Simulation summary

| crystal | space group | measured | theory | remark | result |
|---|---|---|---|---|---|
| Mg2Fe3RhO8 | R-3m | MgRh0.5Fe1.5O4 (alloy, spinel, Fd-3m): saturation moment per atom = 0.133 μB (polycrystal) | r2SCAN+U | - | largest atomic magnetic moment 4.02 μB; magnetization 0.00 T; energetic preference for ferromagnetism over the lowest-lying alternative ordering -3 meV per magnetic atom |
| LuY4Co4Al3 | Cmcm | - | r²SCAN | - | largest atomic magnetic moment 1.50 μB; magnetization 0.00 T; Fermi-level spin polarization magnitude 0.00 %; energetic preference for ferromagnetism over the lowest-lying alternative ordering -22 meV per magnetic atom |
| Fe2TaSi | Fm-3m | - | r²SCAN | - | largest atomic magnetic moment 1.34 μB; magnetization 0.00 T; Fermi-level spin polarization magnitude 0.00 %; energetic preference for ferromagnetism over the lowest-lying alternative ordering -92 meV per magnetic atom |
| In17CmAs6Se36 | P1 | - | r2SCAN+rVV10 | the magnetic order is undecided | largest atomic magnetic moment 6.71 μB; magnetization 0.05 T; energetic preference for ferromagnetism over the lowest-lying alternative ordering 0.0 meV per magnetic atom |
| Ni2Pd2Pt | R-3m | - | r²SCAN | - | largest atomic magnetic moment 1.11 μB; magnetization 0.00 T; Fermi-level spin polarization magnitude 0.00 %; energetic preference for ferromagnetism over the lowest-lying alternative ordering -6 meV per magnetic atom |
| Co2IrP3I5F9 | C2 | - | r²SCAN | - | largest atomic magnetic moment 2.42 μB; magnetization 0.00 T; energetic preference for ferromagnetism over the lowest-lying alternative ordering -58 meV per magnetic atom |
| Na3CrO4 | Pmn21 | - | r²SCAN | the magnetic order is undecided | largest atomic magnetic moment 0.76 μB; magnetization 0.10 T; energetic preference for ferromagnetism over the lowest-lying alternative ordering 1 meV per magnetic atom |
| Ni4O3 | Pm-3m | - | r²SCAN | - | largest atomic magnetic moment 1.55 μB; magnetization 0.00 T; Fermi-level spin polarization magnitude 0.00 %; energetic preference for ferromagnetism over the lowest-lying alternative ordering -159 meV per magnetic atom |